First-principles data

compound & symmetry & functional & result \\
\hline
TiLaTe3 & C2/m, no. 12 & r²SCAN+rVV10 & first-neighbor distance r(Ti–Te) 2.78 Å; first-neighbor distance r(La–Te) 3.22 Å \\
SrMn(PO4)2 & P-3 & r²SCAN+U & in-plane (ab) electron effective mass 20 m_0; electron effective mass along c 35 m_0 \\
Al6AuLa2Ge4 & R-3m, no. 166 & r2SCAN & ε2 at 3 eV excluding the intraband (Drude) term 17; ε2 at 5 eV excluding the intraband (Drude) term 9.8 \\
ScSr2O3Cl & P4/nmm, no. 129 & r2SCAN & electron density-of-states effective mass 0.68 m_0; electron effective density of states (Nc) at 300 K 1.4e+19 cm⁻³; energy difference between the first and second conduction bands 0.07 eV; hole mass 1.8 m_0; density of states effective mass of holes 3.7 m_0; VB effective density of states at 300 K 1.8e+20 cm⁻³ \\
RuCsSe2 & C2/c, no. 15 & r²SCAN+rVV10 & EFG Vzz (Cs) -3.18 ×10²¹ V/m²; electric field gradient asymmetry η at the cesium nucleus 0.01; Cs quadrupolar coupling constant CQ (absolute value) 0.264 MHz; max. NQR freq. (Cs) 0.057 MHz; EFG Vzz (Ru) -12.3 ×10²¹ V/m²; electric field gradient asymmetry η at the ruthenium nucleus 0.07 \\
VCaKBr6 & C2/c, no. 15 & r²SCAN+U+rVV10 & mean V spin magnetic moment including the spin polarization it induces 2 μ_B \\
Hf2GeSb & P6_3/mmc, no. 194 & r2SCAN & G 65.5 GPa; E-modulus 165 GPa; Poisson ratio (ν) 0.26; volumetric mass density 10.4 g/cc; K 114 GPa; universal anisotropy 0.97 \\
Ni3FeTi8 & P4/mmm, no. 123 & r2SCAN & ε2 at 3 eV excluding the intraband (Drude) term 17; ε2 at 5 eV excluding the intraband (Drude) term 9.2 \\